Relaxed structures from a DFT study of W substituting for Al at the coincidence interface of NiAl(110) with Ru(0001)

They can include metastable forms and reference structures, such as a clean host or a free molecule. Learned potentials proposed many of the starting structures, and made any amorphous part.

A periodic cell (Al55Ni56Ru60W), relaxed in r2SCAN with the first 31 atoms held:
172
Lattice="0 8.0993 0 -11.4542 -4.0497 0 -1.27 0 22.9982" pbc="T T T"
Ru -9.828 -2.694 18.972
Ru -12.131 -1.323 18.952
Ru -7.493 -1.332 18.971
Ru -9.79 0.001 18.965
Ru -5.289 0.001 19.039
Ru -12.131 1.324 18.952
Ru -7.493 1.334 18.971
Ru -2.93 1.272 18.964
Ru -9.828 2.695 18.972
Ru -5.188 2.766 18.962
Ru -12.036 4.05 19.011
Ru -7.566 4.05 18.987
Ru -5.188 5.334 18.962
Ru -2.93 6.829 18.964
Ru -2.924 4.05 19.089
Al -11.429 -2.161 21.174
Al -8.602 -2.043 21.175
Ni -7.287 0.001 21.225
Ni -4.118 0.001 21.246
Ni -1.669 0.001 21.24
Al -5.777 1.871 21.181
Al -8.602 2.044 21.175
Al -11.429 2.162 21.174
Al -2.874 2.252 21.186
Ni -9.928 4.05 21.223
Ni -4.55 4.05 21.21
Ni -1.196 4.05 21.193
Al -2.874 5.849 21.186
Al -5.777 6.229 21.181
Ni -10.062 0.001 21.402
Ni -7.091 4.05 21.38
Ni -8.772 -2.043 0.233
Ni -5.894 -2.002 0.235
Al -4.45 0.004 0.216
Ni -5.892 2.013 0.234
Ni -3.035 2.04 0.206
Ni -0.177 2.041 0.204
Ni -8.77 2.053 0.231
Al -10.224 4.054 0.198
Al -1.605 4.054 0.216
Ni -3.031 6.071 0.205
Ni -0.18 6.07 0.203
Al -10.208 0.008 0.3
Al -7.331 0.005 0.278
Al -1.611 0.008 0.301
Al -7.321 4.056 0.259
Al -4.454 4.057 0.312
Ni -8.775 4.059 2.244
Al -10.201 -2.018 2.263
Al -7.334 -2.014 2.272
Ni -8.766 0.013 2.29
Ni -5.89 0.014 2.263
Ni -3.046 0.012 2.278
Ni -0.168 0.012 2.269
Al -10.203 2.04 2.261
Al -7.332 2.036 2.269
Al -4.464 2.033 2.269
Al -1.605 2.037 2.26
Ni -5.903 4.06 2.286
Ni -3.023 4.061 2.28
Ni -0.187 4.06 2.277
Al -4.465 6.089 2.268
Al -1.607 6.085 2.259
Ni -11.627 -2.011 4.294
Ni -8.766 -2.003 4.299
Al -10.201 0.015 4.296
Al -7.323 0.016 4.301
Al -4.479 0.014 4.3
Al -1.603 0.014 4.286
Ni -11.629 2.04 4.291
Ni -8.768 2.035 4.29
Ni -5.904 2.048 4.297
Ni -3.036 2.036 4.297
Al -10.194 4.065 4.285
Al -7.347 4.064 4.29
Al -4.463 4.065 4.295
Al -1.607 4.064 4.293
Ni -5.905 6.082 4.301
Ni -3.038 6.091 4.296
Al -10.2 -2.01 6.33
Al -7.341 -2.003 6.334
Ni -11.644 0.016 6.305
Ni -8.764 0.025 6.312
Ni -3.035 0.015 6.301
Al -10.203 2.045 6.323
Al -7.341 2.04 6.33
Al -4.466 2.038 6.321
Al -1.604 2.043 6.323
Ni -11.62 4.069 6.304
Ni -8.782 4.066 6.313
Ni -5.907 4.06 6.295
Ni -3.025 4.067 6.318
Al -4.469 6.095 6.322
Al -1.601 6.089 6.319
Ni -5.906 0.02 6.35
Al -10.227 0.018 8.274
Al -4.423 0.025 8.349
Al -1.601 0.017 8.285
Al -7.357 4.079 8.299
Al -4.461 4.072 8.294
Ni -11.645 -2.01 8.384
Ni -8.783 -2.011 8.403
Al -7.344 0.02 8.38
Ni -11.64 2.04 8.383
Ni -5.894 2.029 8.353
Ni -8.784 2.051 8.376
Ni -3.023 2.067 8.37
Al -10.219 4.062 8.37
Al -1.598 4.066 8.376
Ni -5.897 6.124 8.368
Ni -3.017 6.074 8.361
Ni -5.926 4.109 10.148
Ni -8.936 -0.013 10.246
Ni -5.779 0.045 10.347
Ni -2.893 0.036 10.301
Al -10.209 -2.223 10.411
Ni -11.424 0.015 10.376
Al -7.308 1.941 10.426
Al -4.498 2.018 10.416
Al -10.198 2.223 10.408
Al -1.627 2.241 10.412
Ni -8.611 4.032 10.376
Ni -11.877 4.056 10.373
Ni -3.225 4.066 10.392
Al -1.634 5.892 10.405
Al -4.472 6.154 10.407
W -7.324 -1.891 10.554
Ru -10.506 4.038 12.538
Ru -1.408 4.055 12.533
Ru -5.913 -1.352 12.583
Ru -10.577 -1.278 12.643
Ru -8.215 0.002 12.614
Ru -3.729 0.011 12.617
Ru -10.562 1.269 12.636
Ru -1.369 1.287 12.644
Ru -5.945 1.363 12.63
Ru -8.287 2.708 12.638
Ru -3.628 2.716 12.649
Ru -5.963 4.052 12.618
Ru -8.306 5.324 12.599
Ru -3.63 5.389 12.647
Ru -1.378 6.816 12.645
Ru -12.096 -1.346 14.72
Ru -7.495 -1.349 14.743
Ru -9.765 -0.005 14.729
Ru -2.922 1.342 14.729
Ru -12.095 1.354 14.714
Ru -7.497 1.352 14.739
Ru -9.804 2.698 14.743
Ru -5.206 2.714 14.733
Ru -7.5 4.051 14.725
Ru -5.215 5.395 14.728
Ru -2.93 6.764 14.724
Ru -9.809 -2.693 14.754
Ru -5.228 0.015 14.773
Ru -12.065 4.05 14.777
Ru -2.928 4.052 14.779
Ru -3.704 0.002 16.843
Ru -10.539 4.047 16.848
Ru -1.394 4.053 16.815
Ru -5.963 -1.355 16.866
Ru -10.559 -1.337 16.882
Ru -8.255 -0.003 16.883
Ru -10.56 1.337 16.871
Ru -1.386 1.345 16.883
Ru -5.966 1.359 16.871
Ru -8.268 2.7 16.863
Ru -3.67 2.7 16.879
Ru -5.994 4.052 16.894
Ru -8.267 5.397 16.864
Ru -3.669 5.405 16.878
Ru -1.388 6.757 16.881

A periodic cell (Al55Ni56Ru60W), relaxed in r2SCAN with the first 31 atoms held:
172
Lattice="0 8.0993 0 -11.4542 -4.0497 0 -1.27 0 22.9982" pbc="T T T"
Ru -9.828 -2.694 18.972
Ru -12.131 -1.323 18.952
Ru -7.493 -1.332 18.971
Ru -9.79 0.001 18.965
Ru -5.289 0.001 19.039
Ru -12.131 1.324 18.952
Ru -7.493 1.334 18.971
Ru -2.93 1.272 18.964
Ru -9.828 2.695 18.972
Ru -5.188 2.766 18.962
Ru -12.036 4.05 19.011
Ru -7.566 4.05 18.987
Ru -5.188 5.334 18.962
Ru -2.93 6.829 18.964
Ru -2.924 4.05 19.089
Al -11.429 -2.161 21.174
Al -8.602 -2.043 21.175
Ni -7.287 0.001 21.225
Ni -4.118 0.001 21.246
Ni -1.669 0.001 21.24
Al -5.777 1.871 21.181
Al -8.602 2.044 21.175
Al -11.429 2.162 21.174
Al -2.874 2.252 21.186
Ni -9.928 4.05 21.223
Ni -4.55 4.05 21.21
Ni -1.196 4.05 21.193
Al -2.874 5.849 21.186
Al -5.777 6.229 21.181
Ni -10.062 0.001 21.402
Ni -7.091 4.05 21.38
Ni -8.775 -2.04 0.232
Ni -5.897 -1.998 0.237
Al -4.451 0.008 0.215
Ni -5.895 2.016 0.236
Ni -3.037 2.043 0.206
Ni -0.18 2.043 0.201
Ni -8.773 2.055 0.233
Al -10.227 4.056 0.199
Al -1.608 4.057 0.216
Ni -3.032 6.075 0.206
Ni -0.183 6.071 0.202
Al -10.213 0.011 0.299
Al -7.334 0.009 0.277
Al -1.612 0.011 0.301
Al -7.325 4.059 0.259
Al -4.455 4.061 0.312
Ni -8.782 4.071 2.247
Al -10.209 -2.009 2.261
Al -7.34 -2.006 2.27
Ni -8.773 0.02 2.285
Ni -5.894 0.019 2.259
Ni -3.049 0.021 2.276
Ni -0.174 0.021 2.273
Al -10.209 2.049 2.263
Al -7.34 2.044 2.27
Al -4.47 2.041 2.268
Al -1.611 2.045 2.26
Ni -5.908 4.071 2.285
Ni -3.026 4.069 2.281
Ni -0.193 4.068 2.277
Al -4.466 6.097 2.267
Al -1.61 6.093 2.261
Ni -11.637 -1.995 4.292
Ni -8.777 -1.989 4.293
Ni -5.909 -2.006 4.296
Al -10.211 0.028 4.293
Al -7.333 0.028 4.294
Al -4.486 0.026 4.294
Al -1.613 0.027 4.29
Ni -8.778 2.048 4.297
Ni -3.045 2.049 4.295
Ni -11.636 2.055 4.299
Ni -5.912 2.057 4.297
Al -10.202 4.079 4.289
Al -7.355 4.076 4.29
Al -4.47 4.076 4.293
Al -1.614 4.077 4.295
Ni -3.042 6.103 4.299
Al -10.214 -1.995 6.333
Al -7.349 -1.99 6.319
Ni -11.647 0.028 6.302
Ni -8.78 0.025 6.303
Ni -5.914 0.03 6.34
Ni -3.056 0.031 6.299
Al -10.216 2.059 6.337
Al -7.353 2.053 6.322
Al -4.477 2.053 6.32
Al -1.615 2.059 6.325
Ni -11.633 4.087 6.303
Ni -8.793 4.083 6.32
Ni -5.911 4.08 6.295
Ni -3.035 4.081 6.318
Al -4.477 6.109 6.321
Al -1.611 6.103 6.333
Al -10.229 0.044 8.292
Al -1.631 0.036 8.269
Ni -5.911 2.046 8.348
Al -7.342 4.089 8.284
Al -4.475 4.087 8.295
Ni -11.657 -1.99 8.39
Ni -8.777 -2.002 8.372
Al -7.364 0.043 8.351
Al -4.464 0.042 8.358
Ni -11.643 2.07 8.436
Ni -8.794 2.084 8.393
Ni -3.046 2.083 8.373
Al -10.226 4.093 8.374
Al -1.609 4.087 8.374
Ni -5.91 6.138 8.351
Ni -3.054 6.094 8.373
Ni -8.904 0.073 10.246
Ni -5.912 4.136 10.177
Ni -2.94 0.067 10.283
Al -10.186 -2.193 10.393
Al -7.324 -1.873 10.435
Ni -11.408 0.033 10.388
Ni -5.909 0.043 10.356
Al -7.316 1.995 10.42
Al -4.541 2.006 10.414
Al -1.658 2.273 10.42
Ni -11.942 4.073 10.363
Ni -8.522 4.126 10.379
Ni -3.265 4.081 10.391
Al -1.671 5.892 10.409
Al -4.507 6.201 10.422
W -10.182 2.325 10.555
Ru -1.414 4.035 12.534
Ru -10.507 4.08 12.458
Ru -5.939 -1.352 12.627
Ru -10.562 -1.298 12.648
Ru -8.184 -0.009 12.609
Ru -3.715 -0.007 12.614
Ru -10.581 1.221 12.622
Ru -5.949 1.347 12.629
Ru -1.363 1.288 12.642
Ru -8.257 2.722 12.63
Ru -3.633 2.707 12.639
Ru -5.962 4.036 12.628
Ru -3.627 5.39 12.638
Ru -1.344 6.801 12.643
Ru -8.264 5.382 12.652
Ru -12.086 -1.352 14.726
Ru -2.917 1.34 14.72
Ru -12.087 1.353 14.728
Ru -7.502 1.356 14.733
Ru -5.202 2.708 14.729
Ru -7.499 4.059 14.727
Ru -5.2 5.386 14.727
Ru -2.917 6.759 14.718
Ru -9.793 -2.692 14.752
Ru -7.493 -1.351 14.751
Ru -9.757 -0.005 14.751
Ru -5.223 -0.001 14.75
Ru -9.793 2.701 14.75
Ru -12.051 4.046 14.775
Ru -2.924 4.048 14.77
Ru -3.702 0 16.835
Ru -1.393 4.049 16.815
Ru -10.534 4.05 16.847
Ru -5.958 -1.358 16.863
Ru -10.559 -1.341 16.878
Ru -8.249 0.001 16.888
Ru -10.556 1.338 16.875
Ru -1.385 1.341 16.88
Ru -5.96 1.356 16.86
Ru -8.261 2.703 16.87
Ru -3.666 2.696 16.876
Ru -5.987 4.047 16.882
Ru -8.263 5.396 16.88
Ru -3.666 5.402 16.876
Ru -1.384 6.758 16.892

A periodic cell (Al55Ni56Ru60W), relaxed in r2SCAN with the first 31 atoms held:
172
Lattice="0 8.0993 0 -11.4542 -4.0497 0 -1.27 0 22.9982" pbc="T T T"
Ru -9.828 -2.694 18.972
Ru -12.131 -1.323 18.952
Ru -7.493 -1.332 18.971
Ru -9.79 0.001 18.965
Ru -5.289 0.001 19.039
Ru -12.131 1.324 18.952
Ru -7.493 1.334 18.971
Ru -2.93 1.272 18.964
Ru -9.828 2.695 18.972
Ru -5.188 2.766 18.962
Ru -12.036 4.05 19.011
Ru -7.566 4.05 18.987
Ru -5.188 5.334 18.962
Ru -2.93 6.829 18.964
Ru -2.924 4.05 19.089
Al -11.429 -2.161 21.174
Al -8.602 -2.043 21.175
Ni -7.287 0.001 21.225
Ni -4.118 0.001 21.246
Ni -1.669 0.001 21.24
Al -5.777 1.871 21.181
Al -8.602 2.044 21.175
Al -11.429 2.162 21.174
Al -2.874 2.252 21.186
Ni -9.928 4.05 21.223
Ni -4.55 4.05 21.21
Ni -1.196 4.05 21.193
Al -2.874 5.849 21.186
Al -5.777 6.229 21.181
Ni -10.062 0.001 21.402
Ni -7.091 4.05 21.38
Ni -8.77 -2.049 0.234
Ni -5.888 -2.01 0.235
Al -4.445 -0.004 0.215
Ni -8.769 2.044 0.232
Ni -5.89 2.003 0.236
Ni -3.029 2.031 0.202
Ni -0.176 2.033 0.2
Al -10.222 4.046 0.198
Al -1.603 4.046 0.218
Ni -3.029 6.064 0.205
Ni -0.177 6.062 0.202
Al -10.208 -0.003 0.3
Al -7.328 -0.005 0.277
Al -1.608 -0.004 0.3
Al -7.319 4.047 0.259
Al -4.449 4.045 0.311
Ni -8.771 4.039 2.244
Al -10.199 -2.04 2.261
Al -7.326 -2.036 2.268
Ni -8.763 -0.012 2.284
Ni -5.882 -0.011 2.257
Ni -3.039 -0.011 2.277
Ni -0.166 -0.011 2.269
Al -10.2 2.017 2.262
Al -7.329 2.014 2.268
Al -4.457 2.01 2.267
Al -1.602 2.014 2.258
Ni -5.895 4.037 2.285
Ni -3.016 4.035 2.284
Ni -0.186 4.036 2.281
Al -4.456 6.065 2.268
Al -1.602 6.061 2.261
Ni -11.624 -2.048 4.29
Ni -8.758 -2.037 4.29
Al -10.196 -0.019 4.292
Al -7.314 -0.017 4.29
Al -4.469 -0.019 4.296
Al -1.598 -0.019 4.288
Ni -11.624 2.005 4.298
Ni -8.761 2.001 4.289
Ni -5.895 2.014 4.295
Ni -3.03 2 4.296
Al -10.187 4.031 4.283
Al -7.338 4.032 4.287
Al -4.455 4.032 4.296
Al -1.601 4.029 4.3
Ni -5.893 6.051 4.295
Ni -3.028 6.057 4.303
Al -10.192 -2.05 6.319
Al -7.328 -2.045 6.317
Ni -11.628 -0.024 6.307
Ni -8.75 -0.022 6.295
Ni -5.89 -0.021 6.338
Ni -3.029 -0.016 6.301
Al -10.193 2.008 6.323
Al -7.329 2.001 6.315
Al -4.458 1.999 6.323
Al -1.595 2.005 6.333
Ni -11.613 4.035 6.295
Ni -8.772 4.028 6.314
Ni -5.896 4.028 6.297
Ni -3.02 4.025 6.324
Al -4.457 6.057 6.326
Al -1.594 6.052 6.337
Al -10.178 -0.028 8.267
Al -7.34 -0.029 8.344
Al -1.58 -0.035 8.29
Al -7.336 4.023 8.295
Al -4.468 4.022 8.296
Ni -8.76 -2.07 8.364
Ni -11.611 -2.043 8.383
Al -4.441 -0.029 8.368
Ni -11.613 1.987 8.414
Ni -8.755 2.014 8.36
Ni -5.899 1.974 8.351
Ni -3.031 2.013 8.375
Al -10.203 4.025 8.368
Al -1.59 4.017 8.37
Ni -3.022 6.028 8.399
Ni -5.898 6.067 8.354
Ni -5.91 3.989 10.182
Ni -8.848 -0.046 10.251
Ni -2.87 -0.039 10.275
Al -10.142 -2.238 10.416
Al -7.291 -2.005 10.419
Ni -11.327 -0.027 10.364
Ni -5.948 -0.028 10.361
Al -7.319 1.93 10.422
Al -4.505 1.884 10.426
Al -10.131 2.189 10.406
Al -1.614 2.213 10.392
Ni -11.829 4.02 10.375
Ni -8.589 4.03 10.376
Ni -3.3 4.008 10.41
Al -4.502 6.142 10.429
W -1.597 5.805 10.513
Ru -1.436 4.027 12.423
Ru -10.49 4.067 12.547
Ru -10.572 -1.275 12.64
Ru -5.95 -1.343 12.63
Ru -8.192 0.01 12.609
Ru -3.728 0.015 12.606
Ru -10.585 1.286 12.63
Ru -5.958 1.358 12.626
Ru -8.283 2.735 12.631
Ru -5.951 4.07 12.633
Ru -8.279 5.379 12.634
Ru -1.382 6.842 12.63
Ru -1.367 1.305 12.652
Ru -3.647 2.701 12.652
Ru -3.635 5.389 12.652
Ru -9.798 -2.688 14.742
Ru -12.091 -1.348 14.739
Ru -7.503 -1.343 14.74
Ru -9.775 0.006 14.721
Ru -5.231 0.006 14.749
Ru -2.917 1.343 14.725
Ru -12.096 1.356 14.734
Ru -7.505 1.359 14.743
Ru -9.81 2.698 14.724
Ru -5.209 2.717 14.728
Ru -7.503 4.056 14.714
Ru -5.211 5.399 14.743
Ru -2.923 6.764 14.733
Ru -2.918 4.049 14.772
Ru -12.06 4.064 14.807
Ru -3.709 0.004 16.839
Ru -10.53 4.051 16.85
Ru -1.393 4.052 16.815
Ru -5.965 -1.353 16.864
Ru -10.557 -1.335 16.88
Ru -8.257 0.002 16.874
Ru -10.556 1.34 16.88
Ru -1.39 1.347 16.89
Ru -5.963 1.36 16.86
Ru -8.268 2.705 16.861
Ru -3.67 2.699 16.878
Ru -5.994 4.051 16.884
Ru -8.264 5.4 16.865
Ru -3.669 5.4 16.887
Ru -1.387 6.76 16.884

A periodic cell (Al55Ni56Ru60W), relaxed in r2SCAN with the first 31 atoms held:
172
Lattice="0 8.0993 0 -11.4542 -4.0497 0 -1.27 0 22.9982" pbc="T T T"
Ru -9.828 -2.694 18.972
Ru -12.131 -1.323 18.952
Ru -7.493 -1.332 18.971
Ru -9.79 0.001 18.965
Ru -5.289 0.001 19.039
Ru -12.131 1.324 18.952
Ru -7.493 1.334 18.971
Ru -2.93 1.272 18.964
Ru -9.828 2.695 18.972
Ru -5.188 2.766 18.962
Ru -12.036 4.05 19.011
Ru -7.566 4.05 18.987
Ru -5.188 5.334 18.962
Ru -2.93 6.829 18.964
Ru -2.924 4.05 19.089
Al -11.429 -2.161 21.174
Al -8.602 -2.043 21.175
Ni -7.287 0.001 21.225
Ni -4.118 0.001 21.246
Ni -1.669 0.001 21.24
Al -5.777 1.871 21.181
Al -8.602 2.044 21.175
Al -11.429 2.162 21.174
Al -2.874 2.252 21.186
Ni -9.928 4.05 21.223
Ni -4.55 4.05 21.21
Ni -1.196 4.05 21.193
Al -2.874 5.849 21.186
Al -5.777 6.229 21.181
Ni -10.062 0.001 21.402
Ni -7.091 4.05 21.38
Ni -8.776 -2.047 0.234
Ni -5.896 -2.009 0.236
Al -4.453 0 0.218
Ni -8.774 2.047 0.234
Ni -5.897 2.009 0.236
Ni -3.039 2.036 0.205
Ni -0.184 2.035 0.204
Al -10.23 4.049 0.198
Al -1.61 4.049 0.217
Ni -3.037 6.064 0.206
Ni -0.185 6.065 0.203
Al -10.213 0.001 0.299
Al -7.334 -0.001 0.278
Al -1.617 0.001 0.301
Al -7.326 4.051 0.259
Al -4.457 4.05 0.311
Ni -8.787 4.049 2.244
Al -10.213 -2.03 2.26
Al -7.342 -2.025 2.268
Ni -8.776 -0.001 2.289
Ni -5.897 -0.002 2.268
Ni -3.053 -0.001 2.285
Ni -0.18 -0.001 2.272
Al -10.213 2.028 2.26
Al -7.341 2.023 2.269
Al -4.472 2.021 2.268
Al -1.615 2.025 2.259
Ni -5.91 4.048 2.285
Ni -3.029 4.048 2.282
Ni -0.196 4.049 2.278
Al -4.471 6.075 2.268
Al -1.615 6.073 2.26
Ni -11.642 -2.029 4.291
Ni -8.782 -2.022 4.289
Al -10.217 -0.003 4.293
Al -7.336 -0.002 4.3
Al -4.49 -0.002 4.306
Al -1.616 -0.003 4.294
Ni -11.641 2.024 4.291
Ni -8.783 2.016 4.288
Ni -5.914 2.033 4.293
Ni -3.047 2.023 4.292
Al -10.206 4.047 4.284
Al -7.36 4.046 4.287
Al -4.474 4.047 4.302
Al -1.619 4.048 4.298
Ni -5.914 6.061 4.29
Ni -3.048 6.072 4.293
Al -10.219 -2.032 6.326
Al -7.36 -2.027 6.321
Ni -11.652 -0.004 6.311
Ni -8.791 -0.005 6.304
Ni -3.065 -0.006 6.327
Al -10.219 2.023 6.325
Al -7.36 2.018 6.321
Al -4.483 2.026 6.33
Al -1.617 2.024 6.33
Ni -11.628 4.045 6.303
Ni -8.803 4.045 6.313
Ni -5.93 4.045 6.292
Ni -3.035 4.045 6.318
Al -4.483 6.063 6.328
Al -1.617 6.066 6.33
Ni -5.915 -0.005 6.37
Al -10.225 -0.005 8.287
Al -1.589 -0.005 8.292
Al -7.384 4.044 8.294
Al -4.488 4.043 8.311
Ni -11.642 -2.02 8.392
Ni -8.807 -2.05 8.373
Al -7.404 -0.005 8.366
W -4.455 -0.005 8.419
Ni -11.639 2.012 8.393
Ni -8.807 2.04 8.372
Ni -5.941 1.994 8.37
Ni -3.043 2.039 8.401
Al -10.236 4.047 8.377
Al -1.606 4.048 8.383
Ni -5.937 6.092 8.367
Ni -3.049 6.051 8.399
Ni -5.962 4.042 10.182
Ni -8.938 -0.005 10.288
Ni -2.883 0 10.312
Al -10.198 -2.22 10.412
Al -7.36 -1.956 10.43
Ni -11.407 0.001 10.384
Ni -5.984 -0.002 10.374
Al -7.365 1.948 10.431
Al -4.532 1.961 10.448
Al -10.197 2.217 10.412
Al -1.634 2.239 10.422
Ni -11.861 4.049 10.386
Ni -8.625 4.048 10.388
Ni -3.264 4.048 10.412
Al -1.636 5.86 10.42
Al -4.534 6.132 10.45
Ru -10.489 4.053 12.546
Ru -1.401 4.055 12.53
Ru -5.943 -1.351 12.634
Ru -10.556 -1.269 12.637
Ru -8.163 0.005 12.603
Ru -3.712 0.006 12.62
Ru -10.556 1.276 12.639
Ru -1.355 1.29 12.647
Ru -5.943 1.357 12.634
Ru -8.272 2.74 12.641
Ru -3.621 2.713 12.649
Ru -5.937 4.057 12.631
Ru -8.273 5.367 12.64
Ru -1.355 6.815 12.644
Ru -3.622 5.392 12.652
Ru -9.796 -2.69 14.738
Ru -7.496 -1.35 14.743
Ru -12.086 -1.346 14.717
Ru -9.76 0.003 14.732
Ru -2.916 1.343 14.724
Ru -12.086 1.352 14.717
Ru -7.495 1.357 14.745
Ru -9.797 2.696 14.738
Ru -5.198 2.714 14.733
Ru -7.492 4.054 14.717
Ru -5.198 5.394 14.737
Ru -2.916 6.762 14.723
Ru -5.225 0.004 14.757
Ru -12.06 4.051 14.783
Ru -2.917 4.051 14.781
Ru -3.703 0.001 16.84
Ru -10.532 4.051 16.844
Ru -1.388 4.052 16.818
Ru -5.961 -1.356 16.864
Ru -10.554 -1.338 16.873
Ru -8.252 0 16.877
Ru -10.554 1.339 16.875
Ru -1.383 1.345 16.884
Ru -5.96 1.358 16.864
Ru -8.263 2.704 16.865
Ru -3.665 2.698 16.879
Ru -5.99 4.05 16.888
Ru -8.262 5.397 16.867
Ru -3.665 5.403 16.879
Ru -1.384 6.757 16.884

A periodic cell (Al55Ni56Ru60W), relaxed in r2SCAN with the first 31 atoms held:
172
Lattice="0 8.0993 0 -11.4542 -4.0497 0 -1.27 0 22.9982" pbc="T T T"
Ru -9.828 -2.694 18.972
Ru -12.131 -1.323 18.952
Ru -7.493 -1.332 18.971
Ru -9.79 0.001 18.965
Ru -5.289 0.001 19.039
Ru -12.131 1.324 18.952
Ru -7.493 1.334 18.971
Ru -2.93 1.272 18.964
Ru -9.828 2.695 18.972
Ru -5.188 2.766 18.962
Ru -12.036 4.05 19.011
Ru -7.566 4.05 18.987
Ru -5.188 5.334 18.962
Ru -2.93 6.829 18.964
Ru -2.924 4.05 19.089
Al -11.429 -2.161 21.174
Al -8.602 -2.043 21.175
Ni -7.287 0.001 21.225
Ni -4.118 0.001 21.246
Ni -1.669 0.001 21.24
Al -5.777 1.871 21.181
Al -8.602 2.044 21.175
Al -11.429 2.162 21.174
Al -2.874 2.252 21.186
Ni -9.928 4.05 21.223
Ni -4.55 4.05 21.21
Ni -1.196 4.05 21.193
Al -2.874 5.849 21.186
Al -5.777 6.229 21.181
Ni -10.062 0.001 21.402
Ni -7.091 4.05 21.38
Ni -8.768 -2.048 0.234
Ni -5.889 -2.007 0.236
Al -4.446 0.001 0.217
Ni -8.767 2.05 0.234
Ni -5.889 2.011 0.237
Ni -3.031 2.036 0.206
Ni -0.175 2.037 0.204
Al -10.221 4.05 0.199
Al -1.6 4.05 0.216
Ni -3.028 6.068 0.207
Ni -0.176 6.065 0.203
Al -10.206 0.002 0.3
Al -7.327 0.001 0.279
Al -1.609 0.003 0.3
Al -7.319 4.051 0.258
Al -4.449 4.052 0.311
Ni -8.771 4.052 2.247
Al -10.198 -2.026 2.261
Al -7.326 -2.024 2.27
Ni -8.76 0.002 2.293
Ni -5.882 0.002 2.266
Ni -3.038 0.003 2.283
Ni -0.166 0.003 2.272
Al -10.198 2.03 2.261
Al -7.326 2.028 2.27
Al -4.456 2.023 2.267
Al -1.6 2.028 2.258
Ni -5.894 4.052 2.285
Ni -3.013 4.051 2.28
Ni -0.182 4.052 2.281
Al -4.456 6.08 2.267
Al -1.6 6.075 2.259
Ni -11.623 -2.024 4.292
Ni -8.76 -2.021 4.287
Al -10.195 0.001 4.297
Al -7.312 0.001 4.301
Al -4.466 0.001 4.304
Al -1.596 0.001 4.292
Ni -11.623 2.026 4.291
Ni -8.76 2.023 4.287
Ni -5.89 2.037 4.292
Ni -3.026 2.023 4.295
Al -10.186 4.05 4.287
Al -7.337 4.051 4.295
Al -4.451 4.051 4.294
Al -1.599 4.051 4.296
Ni -5.89 6.065 4.292
Ni -3.026 6.078 4.295
Al -10.195 -2.029 6.327
Al -7.325 -2.033 6.324
Ni -11.638 0 6.308
Ni -8.744 -0.001 6.322
Ni -3.021 0 6.31
Al -10.194 2.029 6.326
Al -7.325 2.032 6.323
Al -4.449 2.021 6.328
Al -1.594 2.026 6.33
Ni -11.613 4.049 6.305
Ni -8.777 4.05 6.313
Ni -5.88 4.049 6.294
Ni -3.011 4.049 6.318
Al -4.449 6.078 6.327
Al -1.593 6.073 6.33
Ni -5.889 -0.001 6.369
Al -10.222 -0.001 8.288
Al -1.586 -0.001 8.289
Al -7.328 4.05 8.308
Al -4.433 4.049 8.301
Ni -11.633 -2.027 8.391
Ni -8.764 -2.043 8.39
W -7.352 0 8.408
Al -4.402 0.001 8.389
Ni -11.63 2.026 8.392
Ni -8.766 2.041 8.388
Ni -5.874 2.002 8.372
Ni -3.006 2.044 8.387
Al -10.212 4.05 8.376
Al -1.584 4.051 8.382
Ni -5.873 6.099 8.372
Ni -3.009 6.055 8.385
Ni -5.869 4.05 10.187
Ni -8.904 0 10.286
Ni -2.82 0.004 10.332
Al -10.169 -2.216 10.417
Ni -11.392 0.002 10.388
Ni -5.891 0.002 10.384
Al -4.464 1.931 10.431
Al -10.169 2.219 10.417
Al -1.602 2.242 10.416
Ni -11.831 4.052 10.374
Ni -8.6 4.051 10.393
Ni -3.232 4.051 10.407
Al -1.605 5.863 10.414
Al -4.463 6.173 10.431
Al -7.299 -1.983 10.451
Al -7.301 1.984 10.451
Ru -10.496 4.053 12.543
Ru -1.409 4.056 12.534
Ru -5.948 -1.352 12.635
Ru -10.574 -1.27 12.637
Ru -8.188 0.004 12.617
Ru -3.737 0.005 12.609
Ru -10.572 1.278 12.638
Ru -1.375 1.285 12.643
Ru -5.949 1.358 12.637
Ru -8.285 2.736 12.643
Ru -3.635 2.72 12.649
Ru -5.964 4.056 12.634
Ru -8.287 5.371 12.643
Ru -1.374 6.821 12.641
Ru -3.636 5.385 12.651
Ru -9.806 -2.69 14.74
Ru -7.502 -1.352 14.745
Ru -12.097 -1.349 14.72
Ru -9.767 0.003 14.724
Ru -2.925 1.343 14.724
Ru -12.097 1.354 14.72
Ru -7.501 1.358 14.747
Ru -9.807 2.696 14.739
Ru -5.208 2.713 14.73
Ru -7.505 4.054 14.727
Ru -5.208 5.393 14.732
Ru -2.925 6.762 14.723
Ru -5.232 0.004 14.759
Ru -12.066 4.052 14.778
Ru -2.925 4.051 14.778
Ru -3.707 0.001 16.839
Ru -10.539 4.05 16.845
Ru -1.394 4.052 16.817
Ru -5.966 -1.357 16.864
Ru -10.56 -1.337 16.873
Ru -8.256 -0.001 16.878
Ru -10.56 1.338 16.875
Ru -1.387 1.344 16.883
Ru -5.964 1.358 16.865
Ru -8.268 2.702 16.866
Ru -3.67 2.698 16.88
Ru -5.994 4.049 16.886
Ru -8.267 5.398 16.868
Ru -3.669 5.404 16.88
Ru -1.387 6.757 16.881
